Computed values

Zn6SiGe2O12 [P1] / DFT-r2SCAN / atomic volume: 13.0 Å³/atom
PdTe2 [P-3m1], Cr substituting for Pd, 1 in 9 / DFT-r2SCAN / a: 4.061 Å / lattice parameter c: 5.317 Å / ⟨d⟩ from the doped site to its 6 NNs: 2.729 Å / volume change per atom: 1.256 %
Ti2Co7, (001) film, about 12 Å thick, with Ir for the outermost Co / DFT-PBEsol / mean density of states in a window of roughly ±0.2 eV centred on E_F: 1.366 states/eV per atom / spin polarization near E_F: -20.11 % / largest atomic spin magnetic moment: 1.315 μ_B
Ag4HgGe2S7 [Cc, No. 9], Mn_Ag (site 2 of 4), 1 of 8 replaced / OFR2 (remark: doubtful: the moment doesn't fit the electron count, so bands are partly filled on this k-mesh) / theoretical largest eigenvalue gap in the neighborhood of the Fermi level: 0.361 eV / theoretical energy gap between occupied and unoccupied states: 0.000 eV